DFT results

- pristine (001) facet of C54-type TiSi2, surface Ti atom (bonded to 6 Si, and to O and C of the adsorbate; level with the adsorbate-free surface's top heavy atom) beside reacted CoCp(CO)2 (split into C5H5Co (on Si and Ti), CO (on Ti) and CO (on Si and Ti)), adsorption density 0.64 nm⁻²: r2SCAN+rVV10 (remark: the thin slab distorts; the surface is metastable, as it has a lower form; other products may be lower) shortest bond length Ti-Si 2.60 Å, longest bond length Ti-Si 2.99 Å, bond length Ti-O (to the adsorbate) 2.01 Å, bond length Ti-C (to the adsorbate) 2.12 Å